{"compound": "La3CoIn", "space_group": "P1", "method": "r²SCAN", "In 5s electron count per atom (filled states)": 1.2, "In 5s-band center vs. E_F (occupied states) [eV]": -5.59, "In 5p electron count per atom (filled states)": 2.2, "In 5p-band center vs. E_F (occupied states) [eV]": -1.55}
{"compound": "NbCrMnGa", "space_group": "F-43m", "method": "r²SCAN", "reflectance at 450 nm [%]": 58, "reflectance at 550 nm [%]": 56, "reflectance at 633 nm [%]": 53, "reflectance at 650 nm [%]": 53}